MACE-MPA-0 (machine-learned potential) predicts that hcp Cu (P6<sub>3</sub>/mmc, hexagonal) has an elastic Debye temperature θ<sub>D</sub> of 335.0 K. In the lab, Cu (phase not stated) shows a Debye temperature of 310 K (100 to 300 K, calorimetric, chosen to fit specific heat at 100-300 K).

GFN1-xTB (tight binding) gives wurtzite InP (P6<sub>3</sub>mc, hexagonal) a stiffness matrix element C44 of 20.38 GPa.